At the PBEsol on rescaled r2SCAN geometries level, an isolated 1.17 nm thick (10-10) slab of Ru (P6₃/mmc) ([0001] transport at 300 K, ordered chlorine adlayer of 8.7 atoms per nm² on top of a slab of 10 atomic layers, each face cut at a plane of ruthenium 0.78 Å above the next plane) (remark: not checked against measurements; functionals differ widely on its moments; the adsorbed atoms are so close that they probably repel and overlap) shows a ballistic Landauer conductance per width of 14.0 G₀/nm, a G_ballistic/A of 0.930 ×10¹⁵ S/m², a ballistic conductance per area normalized to the bulk value of 0.549, a conductivity ratio σ/σ_bulk assuming equal, constant relaxation times of 0.283, a majority-spin ballistic conductance fraction G_maj/(G_maj + G_min) of 52 % and a ballistic conductance normalized to the clean-film value in the same crystallographic direction of 0.814.
According to PBEsol + non-self-consistent spin-orbit coupling on rescaled r2SCAN geometries, an isolated 0.71 nm thick (001) slab of Al₃Ru₂ (I4/mmm) (atomic layers: 5, termination: Al on Ru (both faces), unrelaxed first interlayer spacing: 1.26 Å, temperature: 300 K, current direction: [110]) (remark: not checked against measurements) has a ballistic Landauer conductance per width of 4.20 G₀/nm, a G_ballistic/A of 0.456 ×10¹⁵ S/m², a ballistic conductance per area normalized to the bulk value of 0.893 and a conductivity ratio σ/σ_bulk assuming equal, constant relaxation times of 1.20.
According to PBEsol + non-self-consistent spin-orbit coupling on rescaled r2SCAN geometries, an isolated 3.05 nm thick (10-10) slab of TaN (P-6m2) ([0001] transport at 300 K, 24 atomic planes, top and bottom surfaces differ, upper one terminated by Ta) (remark: not checked against measurements) has a conductance per unit width in the ballistic limit (Fermi energy shifted by -0.2 eV) of 10.9 G₀/nm, a conductance per unit width in the ballistic limit (Fermi energy shifted by -0.1 eV) of 10.3 G₀/nm, a conductance per unit width in the ballistic limit (Fermi energy shifted by +0.1 eV) of 5.56 G₀/nm and a conductance per unit width in the ballistic limit (Fermi energy shifted by +0.2 eV) of 4.74 G₀/nm.
According to r2SCAN meta-GGA, an isolated 0.41 nm thick (112) slab of Pt₂Si (I4/mmm) (2-layer slab at 300 K, current in the [1-10] direction) (remark: not checked against measurements) has a conductance per unit width in the ballistic limit (Fermi energy shifted by -0.2 eV) of 3.30 G₀/nm, a conductance per unit width in the ballistic limit (Fermi energy shifted by -0.1 eV) of 3.27 G₀/nm, a conductance per unit width in the ballistic limit (Fermi energy shifted by +0.1 eV) of 3.42 G₀/nm and a conductance per unit width in the ballistic limit (Fermi energy shifted by +0.2 eV) of 3.29 G₀/nm.
At the PBEsol on rescaled r2SCAN geometries level, an isolated 3.07 nm thick (111) slab of ScAl₃ (Pm-3m) (slab of 13 atomic layers, ordered O adlayer (3.5 atoms/nm²) on the top surface, 300 K, transport along [10-1]) (remark: not checked against measurements) shows a conductance per unit width in the ballistic limit (Fermi energy shifted by -0.2 eV) of 15.7 G₀/nm, a conductance per unit width in the ballistic limit (Fermi energy shifted by -0.1 eV) of 15.0 G₀/nm, a conductance per unit width in the ballistic limit (Fermi energy shifted by +0.1 eV) of 14.1 G₀/nm and a conductance per unit width in the ballistic limit (Fermi energy shifted by +0.2 eV) of 14.5 G₀/nm.
At the PBEsol on rescaled r2SCAN geometries level, an isolated 1.12 nm thick (101) slab of Al₂Cu (I4/mcm) (atomic layers: 18, termination: Al on Cu (both surfaces), as-cut outer layer spacing: 0.34 Å, adsorbate: Cl (ordered, top surface), coverage: 4.3 atoms/nm², temperature: 300 K, current direction: [1-1-1]) (remark: not checked against measurements) shows a ballistic Landauer conductance per width of 6.43 G₀/nm, a G_ballistic/A of 0.442 ×10¹⁵ S/m², a ballistic conductance per area normalized to the bulk value of 0.450 and a conductivity ratio σ/σ_bulk assuming equal, constant relaxation times of 0.279.
According to r2SCAN meta-GGA, an isolated 1.17 nm thick (110) slab of Nb (Im-3m) (slab of 5 atomic layers, ordered H adlayer (6.4 atoms/nm²) on the top surface, 300 K, transport along [1-1-1]) (remark: not checked against measurements) has a ballistic Landauer conductance per width of 17.9 G₀/nm, a G_ballistic/A of 1.18 ×10¹⁵ S/m², a ballistic conductance per area normalized to the bulk value of 0.638, a conductivity ratio σ/σ_bulk assuming equal, constant relaxation times of 0.458 and a ballistic conductance normalized to the clean-film value in the same crystallographic direction of 0.864.
At the RPBE on rescaled r2SCAN geometries level, an isolated 0.69 nm thick (111) slab of Al₂Au (Fm-3m) (atomic layers: 6, termination: Al on Au (both faces), unrelaxed first interlayer spacing: 0.87 Å, temperature: 300 K, current direction: [1-21]) (remark: not checked against measurements) shows a ballistic Landauer conductance per width of 6.93 G₀/nm, a G_ballistic/A of 0.763 ×10¹⁵ S/m², a ballistic conductance per area normalized to the bulk value of 1.05 and a conductivity ratio σ/σ_bulk assuming equal, constant relaxation times of 0.725.
At the PBEsol on rescaled r2SCAN geometries level, an isolated 0.45 nm thick (100) slab of HfN (Fm-3m) (2-layer slab at 300 K, current in the [011] direction) (remark: not checked against measurements) shows a ballistic Landauer conductance per width of 7.87 G₀/nm, a G_ballistic/A of 1.36 ×10¹⁵ S/m², a ballistic conductance per area normalized to the bulk value of 1.16 and a conductivity ratio σ/σ_bulk assuming equal, constant relaxation times of 0.857.
According to PBEsol + non-self-consistent spin-orbit coupling on rescaled r2SCAN geometries, a free-standing 0.47 nm thick (110) film of HfSi2 (Cmcm) (8 atomic layers, both faces Si-terminated and cut 0.38 Å above the next Si layer, 300 K, current along [001]) (remark: not checked against measurements) has a conductance per unit width in the ballistic limit (Fermi energy shifted by -0.2 eV) of 3.61 G₀/nm, a conductance per unit width in the ballistic limit (Fermi energy shifted by -0.1 eV) of 3.87 G₀/nm, a conductance per unit width in the ballistic limit (Fermi energy shifted by +0.1 eV) of 5.11 G₀/nm and a conductance per unit width in the ballistic limit (Fermi energy shifted by +0.2 eV) of 4.94 G₀/nm.
At the PBEsol on rescaled r2SCAN geometries level, an isolated 3.11 nm thick (10-10) slab of Re (P6₃/mmc) (26-atomic-layer slab, Re termination on both sides, each cut 0.80 Å above the adjacent layer, 300 K, current ∥ [1-210]) (remark: not checked against measurements) shows a ballistic Landauer conductance per width of 39.1 G₀/nm, a G_ballistic/A of 0.978 ×10¹⁵ S/m², a ballistic conductance per area normalized to the bulk value of 0.846 and a conductivity ratio σ/σ_bulk assuming equal, constant relaxation times of 0.697.
At the PBEsol on rescaled r2SCAN geometries level, an isolated 0.59 nm thick (001) slab of TaAs (I4₁md) (thickness: 4 atomic layers, termination: asymmetric (Ta on top), top-side adsorbate: ordered N at 8.4 atoms/nm², temperature: 300 K, transport axis: in-plane <100> with the higher conductance) (remark: not checked against measurements) shows a ballistic Landauer conductance per width of 6.47 G₀/nm, a G_ballistic/A of 0.860 ×10¹⁵ S/m², a ballistic conductance per area normalized to the bulk value of 21.2, a conductivity ratio σ/σ_bulk assuming equal, constant relaxation times of 15.2 and a ballistic conductance normalized to the clean-film value in the same crystallographic direction of 1.86.
At the r2SCAN meta-GGA level, an isolated 0.69 nm thick (100) slab of NbAs (I4₁md) (slab of 4 atomic layers, ordered O adlayer (2.4 atoms/nm²) on the top surface, 300 K, transport along [010]) (remark: not checked against measurements; a slightly lower magnetic state may exist) shows a conductance per unit width in the ballistic limit (Fermi energy shifted by -0.2 eV) of 3.52 G₀/nm, a conductance per unit width in the ballistic limit (Fermi energy shifted by -0.1 eV) of 2.95 G₀/nm, a conductance per unit width in the ballistic limit (Fermi energy shifted by +0.1 eV) of 1.69 G₀/nm and a conductance per unit width in the ballistic limit (Fermi energy shifted by +0.2 eV) of 1.99 G₀/nm.
At the PBEsol + non-self-consistent spin-orbit coupling on rescaled r2SCAN geometries level, a free-standing 0.64 nm thick (100) film of W2N (I41/amd) (3 atomic layers, 300 K, current along [010]) (remark: not checked against measurements) shows a ballistic Landauer conductance per width of 5.46 G₀/nm, a G_ballistic/A of 0.659 ×10¹⁵ S/m², a ballistic conductance per area normalized to the bulk value of 0.741 and a conductivity ratio σ/σ_bulk assuming equal, constant relaxation times of 0.539.
At the PBEsol on rescaled r2SCAN geometries level, an isolated 2.94 nm thick (110) slab of MoSi₂ (I4/mmm) (slab of 13 atomic layers, ordered F adlayer (5.6 atoms/nm²) on the top surface, 300 K, transport along [1-10]) (remark: not checked against measurements) shows a ballistic Landauer conductance per width of 8.35 G₀/nm, a G_ballistic/A of 0.220 ×10¹⁵ S/m², a ballistic conductance per area normalized to the bulk value of 1.81, a conductivity ratio σ/σ_bulk assuming equal, constant relaxation times of 1.31 and a ballistic conductance normalized to the clean-film value in the same crystallographic direction of 0.902.
At the PBEsol + non-self-consistent spin-orbit coupling on rescaled r2SCAN geometries level, an isolated 2.35 nm thick (112) slab of HfAl₃ (I4/mmm) (D0₂₂ structure, 10 atomic layers, 300 K, current along [1-10]) (remark: not checked against measurements) shows a conductance per unit width in the ballistic limit (Fermi energy shifted by -0.2 eV) of 8.85 G₀/nm, a conductance per unit width in the ballistic limit (Fermi energy shifted by -0.1 eV) of 8.70 G₀/nm, a conductance per unit width in the ballistic limit (Fermi energy shifted by +0.1 eV) of 8.04 G₀/nm and a conductance per unit width in the ballistic limit (Fermi energy shifted by +0.2 eV) of 7.87 G₀/nm.
According to PBEsol on rescaled r2SCAN geometries, an isolated 2.8 nm thick (001) slab of ZrAl₃ (I4/mmm) (D0_23, 19-layer slab, both surfaces Al-terminated, cut 2.14 Å above the underlying Al/Zr layer, T = 300 K, transport along [010]) (remark: not checked against measurements) has a conductance per unit width in the ballistic limit (Fermi energy shifted by -0.2 eV) of 14.6 G₀/nm, a conductance per unit width in the ballistic limit (Fermi energy shifted by -0.1 eV) of 15.7 G₀/nm, a conductance per unit width in the ballistic limit (Fermi energy shifted by +0.1 eV) of 17.2 G₀/nm and a conductance per unit width in the ballistic limit (Fermi energy shifted by +0.2 eV) of 18.3 G₀/nm.
At the PBEsol on rescaled r2SCAN geometries level, an isolated 1.11 nm thick (001) slab of NiSi (Pnma) (atomic layers: 16, termination: Si on Ni (both surfaces), as-cut outer layer spacing: 0.59 Å, adsorbate: H (ordered, top surface), coverage: 5.9 atoms/nm², temperature: 300 K, current direction: [010]) (remark: not checked against measurements) shows a conductance per unit width in the ballistic limit (Fermi energy shifted by -0.2 eV) of 7.87 G₀/nm, a conductance per unit width in the ballistic limit (Fermi energy shifted by -0.1 eV) of 7.84 G₀/nm, a conductance per unit width in the ballistic limit (Fermi energy shifted by +0.1 eV) of 7.45 G₀/nm and a conductance per unit width in the ballistic limit (Fermi energy shifted by +0.2 eV) of 6.83 G₀/nm.
At the r2SCAN meta-GGA level, an isolated 0.17 nm thick (010) slab of PdSi (Pnma) (1 monolayer, 300 K, transport along [100]) (remark: not checked against measurements; as cut, the layer is separate chains rather than a bonded sheet; partly reconstructed from the ideal cut) shows a ballistic Landauer conductance per width of 2.00 G₀/nm, a G_ballistic/A of 0.896 ×10¹⁵ S/m², a ballistic conductance per area normalized to the bulk value of 1.48 and a conductivity ratio σ/σ_bulk assuming equal, constant relaxation times of 0.588.
According to r2SCAN meta-GGA, a free-standing 0.84 nm thick (110) film of ZrSi2 (Cmcm) (14 atomic layers, both faces Si-terminated and cut 0.37 Å above the next Si layer, 300 K, current along [1-10]) (remark: not checked against measurements) has a ballistic Landauer conductance per width of 2.64 G₀/nm, a G_ballistic/A of 0.245 ×10¹⁵ S/m², a ballistic conductance per area normalized to the bulk value of 1.09 and a conductivity ratio σ/σ_bulk assuming equal, constant relaxation times of 0.592.